DFT results

With rev-vdW-DF2//r2SCAN+rVV10, we obtain for the reaction O-H* + MoF6 → O-MoF5* + HF at a full inhibitor layer of butylphosphonic acid (bound by BuPO3H2 + OH* → PC4H10O3* + H2O; 5.4 per nm²) on a-Al2O3 slab with 7.2 surface OH per nm² (1.11 nm² supercell) (remark: not checked against measurements; from a constrained structure, not a true saddle; one patch of a glass that a learned potential made; the reference layer relaxed to a lower form; the slab has a lower form) a shift of the transition-state energy by the inhibitor (inhibited less uninhibited surface, each at its best site) of 5.49 eV.

Calculations on the reaction Ru(tmm)(CO)3 → Ru(tmm)(CO)2* + CO (Ru(tmm)(CO)3 = tricarbonyl(trimethylenemethane)ruthenium) at a full inhibitor layer of 3-hexyne (bound by hexyne + H* → C6H11*; 2.7 per nm²), less one molecule per cell, on native oxide of molybdenum, modeled as amorphous MoO3 with 4.1 OH per nm² (1.46 nm² supercell) with HSE06-D3(BJ)//r2SCAN+rVV10 (remark: not checked against measurements; an unconfirmed saddle; one patch of a glass that a learned potential made) yield a shift of the transition-state energy by the inhibitor (inhibited less uninhibited surface, each at its best site) of 0.21 eV.

Calculations on the reaction Ru(EtCp)2 → C14H17Ru* + H* (by C-H scission; Ru(EtCp)2 = bis(ethylcyclopentadienyl)ruthenium) at a full inhibitor layer of (dimethylamino)trimethylsilane (bound by SiMe3(NMe2) + H* → SiC3H9* + C2H7N; 2.5 per nm²) on disordered RuO2 layer on Ru(0001), with 3.8 OH per nm² (a model of ruthenium's native oxide) (1.57 nm² supercell) with rev-vdW-DF2//r2SCAN+rVV10 (remark: not checked against measurements; from a constrained structure, not a true saddle; its electronic state is in doubt; one patch of a glass that a learned potential made) yield a shift of the transition-state energy by the inhibitor (inhibited less uninhibited surface, each at its best site) of 2.40 eV.